HSE06 run on LaGa3Al (I4mm) finished: calculated bandgap energy = 0.00 eV
rVV10 run on Al2Se5 (C2/m) finished: calculated bandgap energy = 1.10 eV
LDA run on Ca4PbTe5(100) surface (I4/mmm), 9.0 Å slab finished: calculated bandgap energy = 1.21 eV
HSE06 run on Ba2PtSi (Amm2) finished: calculated bandgap energy = 0.00 eV